| Formula | Space group | Functional | Calculated bandgap [eV] |
|---|---|---|---|
| Cd3HgSSe3 | P3m1 | r²SCAN | 0.55 |